DFT results

monoclinic Ag2Ga2Te3Se [C2]
functional: r2SCAN+rVV10
one-dimensional rms displacement of Ag atoms at 298 K: 0.175 angstrom
one-dimensional rms displacement of Ga atoms at 298 K: 0.121 angstrom
one-dimensional rms displacement of Te atoms at 298 K: 0.125 angstrom
one-dimensional rms displacement of Se atoms at 298 K: 0.124 angstrom

BaAg2SiS4 [I222]
functional: r²SCAN
one-dimensional rms displacement of Ag atoms at 298 K: 0.179 angstrom
one-dimensional rms displacement of Ba atoms at 298 K: 0.114 angstrom
one-dimensional rms displacement of Si atoms at 298 K: 0.095 angstrom
one-dimensional rms displacement of S atoms at 298 K: 0.111 angstrom

cubic Cu6SnO8 [Fm-3m]
functional: r²SCAN
one-dimensional rms displacement of Cu atoms at 298 K: 0.077 angstrom
one-dimensional rms displacement of Sn atoms at 298 K: 0.063 angstrom
one-dimensional rms displacement of O atoms at 298 K: 0.080 angstrom

triclinic MnIn2SeS3 [P1]
functional: r2SCAN+rVV10
one-dimensional rms displacement of Mn atoms at 298 K: 0.125 angstrom
one-dimensional rms displacement of In atoms at 298 K: 0.120 angstrom
one-dimensional rms displacement of Se atoms at 298 K: 0.118 angstrom
one-dimensional rms displacement of S atoms at 298 K: 0.120 angstrom

monoclinic MnPdTiSe4 [Cm]
functional: r²SCAN
one-dimensional rms displacement of Mn atoms at 298 K: 0.109 angstrom
one-dimensional rms displacement of Pd atoms at 298 K: 0.112 angstrom
one-dimensional rms displacement of Ti atoms at 298 K: 0.100 angstrom
one-dimensional rms displacement of Se atoms at 298 K: 0.101 angstrom

orthorhombic RbV(HPO3)2 [Cmc2_1]
functional: r2SCAN+U
one-dimensional rms displacement of Rb atoms at 298 K: 0.126 angstrom
one-dimensional rms displacement of V atoms at 298 K: 0.083 angstrom
one-dimensional rms displacement of H atoms at 298 K: 0.159 angstrom
one-dimensional rms displacement of P atoms at 298 K: 0.083 angstrom
one-dimensional rms displacement of O atoms at 298 K: 0.114 angstrom

CaBi2MnO6 [R3]
functional: r2SCAN+U
one-dimensional rms displacement of Ca atoms at 298 K: 0.083 angstrom
one-dimensional rms displacement of Bi atoms at 298 K: 0.090 angstrom
one-dimensional rms displacement of Mn atoms at 298 K: 0.070 angstrom
one-dimensional rms displacement of O atoms at 298 K: 0.097 angstrom

B20 RuGe [P2_13]
functional: r²SCAN
one-dimensional rms displacement of Ru atoms at 298 K: 0.060 angstrom
one-dimensional rms displacement of Ge atoms at 298 K: 0.068 angstrom